First-principles data

When CaAuZnAl2 (Imm2, No. 44) is calculated with r2SCAN, the ε_2^inter(3 eV) is 12 and the ε_2^inter(5 eV) is 4.3.

When MgNbZn6 (P4/mmm, No. 123) is calculated with r2SCAN, the ε_2^inter(3 eV) is 24 and the ε_2^inter(5 eV) is 6.3.

We ran r2SCAN on MgPt7Sb2 (I4/mmm, No. 139) and found that its calculated VBM–CBM gap is 0.00 eV.

We ran r2SCAN on CrMn2CuN (P-4m2, No. 115) and found that its Mn quadrupolar coupling constant C_Q (absolute value) is 66.7 MHz, its highest NQR transition frequency for Mn is 20.0 MHz, its principal component of the electric field gradient at the copper site is -0.28 ×10²¹ V/m², its Cu quadrupolar asymmetry parameter η_Q is 0.00, its Cu quadrupolar coupling constant C_Q (absolute value) is 1.48 MHz and its highest NQR transition frequency for Cu is 0.741 MHz.

When Y4AuTeS2 (P2/m, No. 10) is calculated with r2SCAN, the distance between the nearest yttrium and sulfur atoms is 2.74 Å, the distance between the nearest yttrium and gold atoms is 2.94 Å and the distance between the nearest yttrium and tellurium atoms is 3.03 Å.

We ran r2SCAN+rVV10 on Cs2Sr2SbP (P4mm) and found that its conduction-band effective mass parallel to the ab plane is 0.26 mₑ and its c-axis electron effective mass is 0.35 mₑ.

When SrSeO4 (strontium selenate) (I4_1/a, No. 88) is calculated with r2SCAN, the energy above the convex hull is 9 meV/atom, the cohesive energy per atom is 4.46 eV per atom and the volumetric mass density is 4.59 g cm⁻³. As measured, SrSeO4 (monoclinic, P21/c) has a density of 4.23 g/cm³.

When ordered Hf0.5Zr1.5SnC (P3m1, No. 156) is calculated with r2SCAN, the D(E_F) is 0.39 per eV per atom.

When Ho2UN4 (Pbam) is calculated with r2SCAN (remark: 4f levels left out), the calculated min. direct gap is 1.63 eV, the calculated E_g (with SOC) is 1.03 eV and the calculated SOC-corrected minimum direct gap is 1.22 eV.

When RbTlCaBr6 (P-31c) is calculated with r2SCAN+rVV10, the calculated SOC-corrected minimum direct gap is 2.05 eV.

We ran r2SCAN + SOC on NaLaPo2 (R-3m, No. 166) and found that its r2SCAN gap with SOC is 0.94 eV.

We ran r2SCAN on Zr4Sn (Imma, No. 74) and found that its width of the hyperbolic frequency range is 0.00 eV and its mean imaginary part of the interband dielectric function from 800 to 2500 nm is 49.

When MnPd12Au5 (C2/m, No. 12) is calculated with r2SCAN, the mean net atomic charge of Mn from Bader analysis is 1.02 e, the mean net atomic charge of Pd from Bader analysis is -0.02 e and the mean net atomic charge of Au from Bader analysis is -0.16 e.

When CuWO4 (copper tungstate) (P2_1/c, No. 14) is calculated with r2SCAN, the bandgap pressure coefficient α_P is -28.7 meV/GPa, the calculated dE_g/d ln V is 5.33 eV, the calculated direct-gap volume deformation potential a_V is 5.33 eV, the volume dependence of the magnetic moment, ∂ln m/∂ln V is 0.34 and the bulk modulus under hydrostatic loading is 186 GPa. Experimentally, CuWO4 (P-1) has a bulk modulus of 139 GPa.

We ran r2SCAN on HfNiCuAl (P6_3mc, No. 186) and found that its 5d orbital population per Hf atom (occupied states) is 3.2, its band center ε_5d − E_F of occupied Hf states is -2.65 eV, its 3d orbital population per Ni atom (occupied states) is 8.8, its band center ε_3d − E_F of occupied Ni states is -2.31 eV, its 3d orbital population per Cu atom (occupied states) is 9.6 and its band center ε_3d − E_F of occupied Cu states is -3.86 eV.

We ran r2SCAN on La4B4Cl5 (C2/m) and found that its plasma frequency is 1.89 eV, its root-mean-square Fermi velocity is 6.76 ×10⁵ m/s, its ρ_0λ product is 98.0 ×10⁻¹⁶ Ω m², its ω_p,min is 0.37 eV, its largest principal plasma frequency is 3.22 eV and its resistivity scaling figure of merit ρλ for the best axis is 34.8 ×10⁻¹⁶ Ω m².

When Sr4SiAs4 (P4_2/nmc, No. 137) is calculated with r2SCAN+rVV10, the conduction-band effective mass parallel to the ab plane is 0.48 mₑ and the c-axis electron effective mass is 2.4 mₑ.

When SrCdCoF6 (P-31c, No. 163) is calculated with r2SCAN+U, the Co local moment is 2.65 μ_B.

We ran r2SCAN on V2Co3Ni3 (Pmmm, No. 47) and found that its unscreened Drude plasma frequency ħω_p is 3.30 eV, its minimum unscreened plasma energy over polarizations is 2.95 eV, its lowest-energy plasmon is 11.30 eV, its localized surface plasmon resonance quality factor −ε_1/ε_2 at 633 nm is 0.14, its solar absorptance of an opaque sample is 33 % and its visible light transmittance of a 10 nm film is 9 %.

We ran r2SCAN on MnCu3Au4 (Pmma, No. 51) and found that its ρλ along the worst axis is 13.3 ×10⁻¹⁶ Ω m² and its charge-current spin polarization P_j is 49 %.

When Ba4(HF2)(PF6)3F4 (P-1, No. 2) is calculated with r2SCAN, the 5p orbital population per Ba atom (occupied states) is 5.9, the centre of gravity of the occupied Ba 5p states with respect to the top of the valence band is -8.88 eV, the 3p orbital population per P atom (occupied states) is 0.8, the centre of gravity of the occupied P 3p states with respect to the top of the valence band is -6.89 eV, the 1s orbital population per H atom (occupied states) is 0.3 and the centre of gravity of the occupied H 1s states with respect to the top of the valence band is -5.44 eV.

When TaNi6Al (P4/mmm) is calculated with r2SCAN, the ρλ along the worst axis is 52.3 ×10⁻¹⁶ Ω m².

When AgCdScBr6 (P-31c, No. 163) is calculated with r2SCAN+rVV10 shifted to the HSE06 gap, the lowest photon energy with direct absorption coefficient α_dir ≥ 1 μm⁻¹ is 3.68 eV, the calculated blueshift of the absorption onset from the bandgap is 0.12 eV, the lowest photon energy with direct absorption coefficient α_dir ≥ 10 μm⁻¹ is 3.92 eV, the direct optical absorption coefficient α at λ = 589 nm is 0.00 per μm and the η_max of an ideal 0.5 μm thick solar cell (direct transitions only) is 0.6 %.

When Cs3InBr6 (P4_2/m, No. 84) is calculated with r2SCAN+rVV10, the conduction-band effective mass parallel to the ab plane is 0.73 mₑ and the c-axis electron effective mass is 0.53 mₑ.

When PdPtSb6 (C2/m, No. 12) is calculated with r2SCAN+rVV10, the mean Bader basin volume V_Bader of Pd is 20.2 Å3, the mean Bader basin volume V_Bader of Pt is 23.7 Å3 and the mean Bader basin volume V_Bader of Sb is 27.7 Å3.

When YFeAl (Imma) is calculated with r2SCAN, the ρλ along the worst axis is 30.0 ×10⁻¹⁶ Ω m².

When Cs2NbSBr5 (I4mm, No. 107) is calculated with r2SCAN+rVV10, the 5p orbital population per Cs atom (occupied states) is 6.0, the centre of gravity of the occupied Cs 5p states with respect to the top of the valence band is -6.81 eV, the 4d orbital population per Nb atom (occupied states) is 3.7, the 3p orbital population per S atom (occupied states) is 4.4, the centre of gravity of the occupied S 3p states with respect to the top of the valence band is -1.57 eV and the 4p orbital population per Br atom (occupied states) is 5.4.

We ran r2SCAN on NbVGa2 (P4/mmm, No. 123) and found that its V quadrupolar coupling constant C_Q (absolute value) is 3.74 MHz, its highest NQR transition frequency for V is 0.802 MHz, its principal component of the electric field gradient at the gallium site is -8.09 ×10²¹ V/m², its Ga quadrupolar asymmetry parameter η_Q is 0.28, its Ga quadrupolar coupling constant C_Q (absolute value) is 33.4 MHz and its highest NQR transition frequency for Ga is 16.9 MHz.

We ran r2SCAN+rVV10 on Bi3InSe6 (P21/m) and found that its elastic modulus c44 is 25.6 GPa, its elastic modulus c55 is 15.7 GPa, its elastic modulus c66 is 19.2 GPa, its elastic modulus c15 is -1.6 GPa, its elastic modulus c25 is -1.4 GPa and its elastic modulus c35 is -0.1 GPa.

We ran r2SCAN on HfV2B4 (Immm, No. 71) and found that its reflectivity for light of wavelength 450 nm is 47 %, its reflectivity for light of wavelength 550 nm is 51 %, its reflectivity for light of wavelength 633 nm is 54 % and its reflectivity for light of wavelength 650 nm is 55 %.

We ran r2SCAN on SrMgZn2 (P6_3/mmc, No. 194) and found that its ε_2^inter(0.5 eV) is 77, its ε_2^inter(0.75 eV) is 39, its ε_2^inter(1 eV) is 22, its ε_2^inter(1.25 eV) is 17, its ε_2^inter(1.5 eV) is 14 and its ε_2^inter(2 eV) is 8.6.

When C9H4Cl6O4 (P21) is calculated with r2SCAN+rVV10, the electron effective mass along the b axis is 12 mₑ, the effective mass of electrons at an angle of 12° to [101] is 32 mₑ and the effective mass of electrons at an angle of 15° to [10−1] is 42 mₑ.